Task: estimate the r2SCAN+rVV10 result for a sheet of ZrSn2S6.
Answer: hole mass (harmonic mean over directions) 0.394 m_e

Q: What does GGA-PBEsol give for CGe7Si8 (C2, No. 5) ((001) biaxial strain, ε∥ = +1.5%, ε⊥ = 0) (remark: doubtful: the gap is so narrow that the bands may be inverted)?
A: The hole mass (harmonic mean over directions) is 0.179 m_e.

Task: estimate the r²SCAN result for CdInAlO4 (R3m).
Answer: hole mass (harmonic mean over directions) 2.753 m_e

Q: What does GGA-PBEsol give for Al2GaInSb4 (Pmm2, No. 25) (at 2 GPa)?
A: The hole mass (harmonic mean over directions) is 0.114 m_e.

Q: What does GGA-PBE give for MgCd2Te3 (Imm2)?
A: The hole mass (harmonic mean over directions) is 0.252 m_e.

Q: What does PBE+D3(BJ) give for ordered Mg0.4Zn0.6O (Imm2, No. 44) (uniaxial [100] strain of -2%) (remark: doubtful)?
A: The hole mass (harmonic mean over directions) is 1.165 m_e.

Task: estimate the GGA-PBE result for MgO4SnZn (Pmma, No. 51).
Answer: hole mass (harmonic mean over directions) 2.829 m_e

Task: estimate the LDA result for Ag2MgSe4Si (I-4, No. 82) (lattice fixed to that of MgAg2SiS4).
Answer: hole mass (harmonic mean over directions) 0.459 m_e